Simulation summary

Within PBEsol, a step kink (step edge ∥ [1-11]) on the (110) surface of cubic Mo in Im-3m (unreconstructed, from the vicinal (17 14 -5) surface with kinks 11.7 Å apart and terraces 9.1 Å wide, for the Mo atom with 13 neighbours within 3.25 Å) is found to have an outward displacement from the bulk site (normal to the vicinal surface) of 0.07 Å, a mean change in its bond lengths from the bulk of -0.7 % and a centre of its occupied d states (relative to the Fermi level) of -2.64 eV.

The open [11-2] step on the (111) surface of Co1 Si2 (fluorite structure, unreconstructed, terrace ending in a whole Si-Co-Si layer, one layer high, from the vicinal (153) surface with terraces 5.6 Å wide, lowest-energy edge termination in PBEsol at midway chemical potentials, whose least coordinated atom is Si with 5 neighbours, with 1 more Si atom per period than the crystal and its terraces would have, mean over the Si atoms with 8 neighbours within 2.76 Å) was studied in PBEsol, where its outward displacement from the bulk site (normal to the vicinal surface) equals 0.05 Å and its mean change in its bond lengths from the bulk equals 0.0 %.